Calculated properties

Na solute in moly disilicide in I4/mmm, no. 139 (chemical potentials bounded by the elemental phases or spontaneous vacancy formation, competing compounds not considered) was studied in optB86b-vdW on r2SCAN geometries (remark: not checked against measurements; may not be converged with the cell's size; this route is in doubt), where its equilibrium activation energy of diffusion as an interstitial, from its most stable site (Mo-rich) equals 6.63 eV and its equilibrium activation energy of diffusion as an interstitial, from its most stable site (Si-rich) equals 6.01 eV.